First-principles data

Task: estimate the DFT (PBEsol) result for InGaAl₂N₄ (P4̄2m) (-0.8% uniaxial strain along [001]).
Answer: harmonic average of the effective mass of holes over crystal directions 0.487 m₀, E_strained − E_unstrained 0.347 meV atom⁻¹ and tension-positive uniaxial stress -1.090 GPa

Q: What does LAK give for Hg₂Zn₂S₃Se (P3m1)?
A: The harmonic average of the effective mass of holes over crystal directions is 0.301 m₀.

Task: estimate the DFT (r2SCAN) result for YNbO₄ (P4̄m2).
Answer: harmonic average of the effective mass of holes over crystal directions 1.413 m₀

Q: What does DFT (PBE) give for Cd₃Hg₃Be₅ZnS₁₂ (P31m)?
A: The harmonic average of the effective mass of holes over crystal directions is 0.409 m₀.

Q: What does GLLB-SC give for trirutile MgTa₂O₆?
A: The harmonic average of the effective mass of holes over crystal directions is 2.004 m₀.

Q: What does DFT (LDA) give for BaCdAsF (P4/nmm) (+3% uniaxial strain along [001], other dimensions held)?
A: The harmonic average of the effective mass of holes over crystal directions is 0.319 m₀.

Q: What does DFT (PBEsol) give for GeSiO₄ (I4̄) (on the lattice of SnSiO4) (remark: doubtful)?
A: The harmonic average of the effective mass of holes over crystal directions is 3.954 m₀.

Q: What does GLLB-SC give for a nanosheet of ZrBr₂?
A: The harmonic average of the effective mass of holes over crystal directions is 1.116 m₀.

Task: estimate the DFT (PBEsol) result for TlPO3 (P-421c).
Answer: harmonic average of the effective mass of holes over crystal directions 1.276 m₀

Q: What does revPBE give for Ta₂O₅ (Pmmn)?
A: The harmonic average of the effective mass of holes over crystal directions is 2.132 m₀.

Q: What does DFT (PBE) give for Cd3SeTe2 (P3m1) (remark: doubtful: the gap is so narrow that the bands may be inverted)?
A: The harmonic average of the effective mass of holes over crystal directions is 0.104 m₀.

Task: estimate the DFT (PBE) result for GeTiO₃ (Amm2).
Answer: harmonic average of the effective mass of holes over crystal directions 0.776 m₀

Task: estimate the DFT (PBE) result for ZrSiO₄ (I4̄m2) (remark: doubtful).
Answer: harmonic average of the effective mass of holes over crystal directions 5.186 m₀

Task: estimate the PBE+D3(BJ) result for Cd₂SnZnO₄ (Amm2) (remark: doubtful: the gap is so narrow that the bands may be inverted).
Answer: harmonic average of the effective mass of holes over crystal directions 0.554 m₀

Task: estimate the r2SCAN+D3(BJ) result for In4SeS3 (P1) (+0.75% biaxial strain in the (001) plane).
Answer: harmonic average of the effective mass of holes over crystal directions 0.395 m₀, E_strained − E_unstrained 0.442 meV atom⁻¹ and avg. in-plane stress (+ = tension) 0.450 GPa

Task: estimate the DFT (PBEsol) result for Mg₂ScNbO₆ (P4/mmm) (remark: doubtful).
Answer: harmonic average of the effective mass of holes over crystal directions 1.762 m₀

Task: estimate the DFT (PBEsol) result for Ca₂SO (P4/mmm).
Answer: harmonic average of the effective mass of holes over crystal directions 0.676 m₀, Voigt–Reuss–Hill shear modulus 53.21 GPa, VRH Young's modulus 129.4 GPa, single-crystal elastic constant C11 145.7 GPa and single-crystal elastic constant C12 49.10 GPa

Q: What does DFT (PBE) give for cerussite (PbCO3) (Pnma) (+1% biaxial strain in the (001) plane) (remark: doubtful)?
A: The harmonic average of the effective mass of holes over crystal directions is 3.262 m₀.

Task: estimate the GFN1-xTB (tight binding) result for GeSi2C3 (P63mc).
Answer: harmonic average of the effective mass of holes over crystal directions 1.054 m₀

Task: estimate the DFT (PBEsol) result for Sr₂HfZrO₆ (P4/mmm) (on the lattice of Ba2HfZrO6) (remark: doubtful).
Answer: harmonic average of the effective mass of holes over crystal directions 1.260 m₀

Task: estimate the DFT (r2SCAN) result for PtSn₂S₆ (P3̄m1).
Answer: harmonic average of the effective mass of holes over crystal directions 1.617 m₀

Task: estimate the PBEsol+D3(BJ)-ATM result for Al₃P₂As (P3m1).
Answer: harmonic average of the effective mass of holes over crystal directions 0.313 m₀, Voigt–Reuss–Hill shear modulus 43.56 GPa, VRH Young's modulus 111.8 GPa, single-crystal elastic constant C11 153.1 GPa and single-crystal elastic constant C12 57.15 GPa

Task: estimate the DFT (PBE) result for Ga5AlSb6 (P3m1) (at 6 GPa).
Answer: harmonic average of the effective mass of holes over crystal directions 0.081 m₀

Q: What does WC give for NaPSeTe (R3m) (remark: doubtful)?
A: The harmonic average of the effective mass of holes over crystal directions is 0.725 m₀.

Task: estimate the DFT (PBEsol) result for In₃Ga₂AlP₆ (P3m1).
Answer: harmonic average of the effective mass of holes over crystal directions 0.245 m₀

Task: estimate the DFT (PBEsol) result for Mg2SSe (Cm).
Answer: harmonic average of the effective mass of holes over crystal directions 0.637 m₀

Task: estimate the DFT (r2SCAN) result for ZrGeSi₂O₈ (Imm2).
Answer: harmonic average of the effective mass of holes over crystal directions 1.610 m₀

Q: What does optB88-vdW give for a nanosheet of ZrSSe?
A: The harmonic average of the effective mass of holes over crystal directions is 0.213 m₀.

Task: estimate the DFT (PBEsol) result for CuTaS₃ (Pnma) (+2.4% biaxial strain in the (001) plane, other dimensions held).
Answer: harmonic average of the effective mass of holes over crystal directions 1.128 m₀, E_strained − E_unstrained 8.752 meV atom⁻¹ and avg. in-plane stress (+ = tension) 3.016 GPa

Q: What does BLYP+D3(BJ)-ATM give for La₃ScO₆ (Cm) (remark: doubtful)?
A: The harmonic average of the effective mass of holes over crystal directions is 2.284 m₀.

Task: estimate the DFT (PBE) result for Si2N2O (Cmc21) (+2% uniaxial strain along [100]).
Answer: harmonic average of the effective mass of holes over crystal directions 2.027 m₀, E_strained − E_unstrained 4.035 meV atom⁻¹ and tension-positive uniaxial stress 5.532 GPa

Q: What does DFT (PBEsol) give for a nanosheet of HfZrS₄?
A: The harmonic average of the effective mass of holes over crystal directions is 0.240 m₀.